{"compound": "AlTa2C MAX phase", "system": "(11-20) face, d_slab = 4.6 Å", "method": "DFT (PBEsol)", "surface energy [J/m2]": 3.00}
{"compound": "Ga4InAsSb4", "space_group": "R3m, No. 160", "system": "(11-20) face, d_slab = 4.3 Å", "method": "DFT (r2SCAN)", "surface energy [J/m2]": 0.40}
{"compound": "MoW2Ta", "space_group": "F-43m, No. 216", "system": "(110) face, d_slab = 11.2 Å", "method": "rev-vdW-DF2", "remark": "doubtful: it includes the strain energy of another functional's geometry", "surface energy [J/m2]": 3.39}
{"compound": "ZnCa", "space_group": "Pm-3m, No. 221", "system": "(101) face, d_slab = 10.2 Å", "method": "OFR2", "remark": "doubtful: it includes the strain energy of another functional's geometry", "surface energy [J/m2]": 0.72}
{"compound": "Ru3RhPt2", "space_group": "P3m1", "system": "(11-20) surface, 8.1 Å film", "method": "DFT-LDA", "remark": "doubtful: it includes the strain energy of another functional's geometry", "surface energy [J/m2]": 3.29}
{"compound": "Pb2Sn2SeTe3", "space_group": "C2/m", "system": "(100) surface, 7.3 Å film", "method": "DFT-LDA", "remark": "doubtful: it includes the strain energy of another functional's geometry", "surface energy [J/m2]": 0.72}
{"compound": "HfPtZn", "space_group": "Cmcm", "system": "(100) surface, 4.3 Å film", "method": "PET-MAD-S 1.6 (machine-learned potential)", "surface energy [J/m2]": 1.97}
{"compound": "Ba2HgSb2", "space_group": "Cmc21", "system": "(100) surface, 7.3 Å film", "method": "PET-OMat-S (machine-learned potential)", "surface energy [J/m2]": 0.45}
{"compound": "L12-ordered CuAu3", "system": "(311) face, d_slab = 7.2 Å", "method": "hybrid DFT (HSE06)", "remark": "doubtful: it includes the strain energy of another functional's geometry", "surface energy [J/m2]": 1.10}
{"compound": "MoRuNi", "space_group": "P21/m", "system": "(010) surface, 4.2 Å film", "method": "DFT (r2SCAN)", "surface energy [J/m2]": 2.52}
{"compound": "Zn5MnHf6", "space_group": "Immm, No. 71", "system": "(001) face, d_slab = 13.7 Å", "method": "DFT (r2SCAN)", "surface energy [J/m2]": 1.90}
{"compound": "BiIn3Te", "space_group": "P21/m, No. 11", "system": "(010) face, d_slab = 4.7 Å", "method": "DFT (PBEsol)", "surface energy [J/m2]": 0.26}
{"compound": "CuBaSe2", "space_group": "P4/nmm, No. 129", "system": "(100) face, d_slab = 9.1 Å", "method": "MACE-MPA-0 (machine-learned potential)", "surface energy [J/m2]": 0.47}
{"compound": "Ni5As2", "space_group": "Ibam, No. 72", "system": "(110) face, d_slab = 10.3 Å", "method": "BEEF-vdW", "remark": "doubtful: it includes the strain energy of another functional's geometry", "surface energy [J/m2]": 1.12}
{"compound": "ZnCuPt2", "space_group": "R-3m, No. 166", "system": "(11-20) face, d_slab = 4.1 Å", "method": "r2SCAN+SOC", "remark": "doubtful: it includes the strain energy of another functional's geometry", "surface energy [J/m2]": 1.84}
{"compound": "BaCu2HfSe4", "space_group": "I222", "system": "(001) surface, 4.2 Å film", "method": "DFT (r2SCAN)", "surface energy [J/m2]": 0.24}
{"compound": "GaRh2YSi", "space_group": "P4/nmm, No. 129", "system": "(100) face, d_slab = 4.1 Å", "method": "HISS", "remark": "doubtful: it includes the strain energy of another functional's geometry", "surface energy [J/m2]": 1.64}
{"compound": "SnAu", "space_group": "Pnma, No. 62", "system": "(100) face, d_slab = 17.3 Å", "method": "r2SCAN+rVV10", "remark": "doubtful", "surface energy [J/m2]": 0.96}
{"compound": "Ti5O2", "space_group": "C2/c, No. 15", "system": "(001) face, d_slab = 13.4 Å", "method": "DFT-LDA", "remark": "doubtful: it includes the strain energy of another functional's geometry", "surface energy [J/m2]": 2.38}
{"compound": "PtMg4Si2", "space_group": "R-3m, No. 166", "system": "(11-20) face, d_slab = 11.0 Å", "method": "optB88-vdW", "remark": "doubtful: it includes the strain energy of another functional's geometry", "surface energy [J/m2]": 1.10}
{"compound": "AlCoY2", "space_group": "P4/mmm, No. 123", "system": "(110) face, d_slab = 4.8 Å", "method": "DFT (r2SCAN)", "surface energy [J/m2]": 1.29}
{"compound": "perovskite IrSrO3", "space_group": "Pnma, No. 62", "system": "(100) face, d_slab = 8.4 Å", "method": "DFT (PBEsol)", "remark": "doubtful: the cells may differ in a second way, such as a distortion that only some of them made, so their differences needn't come from the stated change", "surface energy [J/m2]": 1.28}
{"compound": "Ga2Ti", "space_group": "I41/amd, No. 141", "system": "(001) face, d_slab = 6.0 Å", "method": "DFT (r2SCAN)", "surface energy [J/m2]": 1.38}
{"compound": "SnCuBa", "space_group": "P4/nmm, No. 129", "system": "(100) face, d_slab = 11.7 Å", "method": "DFT (PBEsol)", "surface energy [J/m2]": 0.66}